Computed values

Ba2TaNb4O9 (#123) was studied in r²SCAN, where its DOS(E_F) equals 0.14 per eV per atom.
Within r²SCAN, SrAu2Sn2 (#129) is found to have a DOS(E_F) of 0.36 per eV per atom.
Within r²SCAN, Ca3Pd7P2 (#65) is found to have a DOS(E_F) of 0.52 per eV per atom.
Within r²SCAN, V3Rh5 (#65) is found to have a DOS(E_F) of 0.66 per eV per atom.